DFT results

WOI3 (space group Immm, orthorhombic) / r²SCAN+rVV10 / ε_s 18.2
ScHf2S4 (space group Cmmm, orthorhombic) / DFT-PBEsol / computed band-gap energy 0.00 eV
RbSb4F13 (space group I4/m, tetragonal) / HSE06+D3 / net magnetic moment μ 0.00 μB/atom
LuMnFe2Be2 (space group Cmmm, orthorhombic) / DFT-PBE / cell volume per atom 12.6 Å^3/atom
Nb6AuAl (space group Pm-3, cubic) / DFT-r2SCAN / cell volume per atom 17.6 Å^3/atom
Ti2WMo3Re4 (space group R-3m, rhombohedral) / DFT-r2SCAN / total solar absorptance of a smooth, flat surface 36 % / negative of the ratio of the real to the imaginary part of the permittivity at 633 nm 0.00 / R at 633 nm 57 % / visible light transmission (VLT) at 10 nm film thickness 16 % / polarization contrast in reflectance at 633 nm 0 points / mean imaginary relative permittivity ε″ due to interband transitions in the 800–2500 nm range 71.0
CaAgBi (space group P-62m, hexagonal) / DFT-r2SCAN / ΔE_f -0.65 eV per atom
In5P3S2Br2 (space group Imm2, orthorhombic) / r²SCAN+rVV10 (remark: or more) / m_h* along the heaviest direction 50 mₑ
Zn3Ge2Te5 (space group P3m1, trigonal) / r²SCAN+rVV10 / ΔE_f -0.31 eV per atom
NaCd2SbTe (space group P-3m1, trigonal) / r²SCAN with spin-orbit coupling / r²SCAN spin-splitting energy ΔE at the VBM 0.000 meV / r2SCAN Rashba coefficient α_R at the valence band maximum 0.00 eV Å / CB-edge spin splitting Δ_c from r2SCAN 0.000 meV / r2SCAN Rashba coefficient α_R at the CBM 0.00 eV Å / valley splitting at the valence band maximum (r2SCAN) 0.000 meV
K2HgSnTe4 (space group I-42m, tetragonal) / r²SCAN+rVV10 / crystal density 5.58 g/cc / formation energy with respect to competing phases -24 meV per atom / cohesive energy E_c 2.70 eV per atom
KNaTa2S4 (space group P-3m1, trigonal) / DFT-r2SCAN / cell volume per atom 18.8 Å^3/atom
Na2GeSeCl2 (space group Pmn21, orthorhombic) / r²SCAN+rVV10 / ΔE_f -1.46 eV per atom
LiInTeCl2 (space group Pmn21, orthorhombic) / DFT-r2SCAN / net magnetic moment μ 0.00 μB/atom
Y2Co3Al9 (space group Cmcm, orthorhombic) / DFT-r2SCAN / r2SCAN full-QHA average linear CTE at 300 K 10.4 ppm/°C / r²SCAN fraction of the positive part of CTE(300 K) compensated by modes with γ_i < 0 0.0 %
Tm3CuGeS7 (space group P63, hexagonal), NM calculation / DFT-r2SCAN / cell volume per atom 19.8 Å^3/atom
Sr2GaSi3 (space group P3m1) / DFT-PBEsol / phonon-limited resistivity along the most conductive direction at 300 K 39.88 micro-ohm cm / resistivity anisotropy ρ_max/ρ_min 3.24 / ρ_ph(77 K) from Ziman's resistivity formula 9.90 micro-ohm cm / relative temperature coefficient of the electron-phonon resistivity, d(ln ρ)/dT, at 300 K 0.36 % per K / electron momentum relaxation time at 300 K (Drude model) 5.3 fs / Drude plasma frequency ω_p from PBEsol 4.21 eV
TaWO5(ClO2) (space group P-1, triclinic) / r²SCAN, of the electrons alone, at long wavelengths / n 2.069 / double refraction 0.390
NbS2Br2 (space group C2/m, monoclinic) / r²SCAN+D4 / cell volume per atom 24.8 Å^3/atom
SnTe2 (tin ditelluride) (space group P3m1, trigonal) / DFT-r2SCAN / crystal density 6.25 g/cc / formation energy with respect to competing phases 38 meV per atom / cohesive energy E_c 2.74 eV per atom / electronic density of states at the Fermi level N(E_F) 0.07 per eV per atom
RbGeSiH (space group Pmn21) / G0W0 from r²SCAN (with r²SCAN's spin-orbit coupling added) / computed minimum direct band gap (G0W0+SOC) 1.99 eV / computed G₀W₀+SOC gap difference E_g(direct) − E_g(fundamental) 0.06 eV
LaTcRuSi2 (space group I-4m2, tetragonal) / DFT-r2SCAN / cell volume per atom 18.2 Å^3/atom
ScZr2Co3 (space group P-3m1, trigonal) / DFT-r2SCAN / crystal density 6.91 g/cc / formation energy with respect to competing phases -7 meV per atom / cohesive energy E_c 5.27 eV per atom / electronic density of states at the Fermi level N(E_F) 0.44 per eV per atom
PtCuBe3Zn (space group R3m, rhombohedral) / DFT-r2SCAN / cell volume per atom 10.4 Å^3/atom
Zn3SiO5 (space group P1) / DFT-HSE06 / cell volume per atom 12.6 Å^3/atom
YBi2O3Cl3 (space group C2/m, monoclinic) / DFT-r2SCAN / electronic dielectric permittivity ε_el (r2SCAN meta-GGA) 4.80
CuInTiO4 (space group R3m, rhombohedral) / DFT-r2SCAN / crystal density 5.24 g/cc / formation energy with respect to competing phases 160 meV per atom / cohesive energy E_c 5.23 eV per atom / electronic density of states at the Fermi level N(E_F) 0.17 per eV per atom
CsBF4 (cesium fluoroborate) (space group I41/amd, tetragonal) / DFT-r2SCAN / ΔE_f -3.26 eV per atom; vs experiment: CsBF4 (Pnma): formation enthalpy -1887.8 kJ/mol (298 K)
TlNbO3 (thallium metaniobate) (space group P4mm, tetragonal) / vdW-DF-cx / ΔE_f -2.16 eV per atom
Li2Pt3B (space group P4332, cubic) / DFT-r2SCAN / ΔE_f -0.61 eV per atom
Tl2IBr (space group Fm-3m, cubic) / HSE06+D3 / ΔE_f -0.77 eV per atom
MgHgP2S6 (space group R3, rhombohedral) / r²SCAN+rVV10, averaged at 300 K / average hole effective mass 1.334 mₑ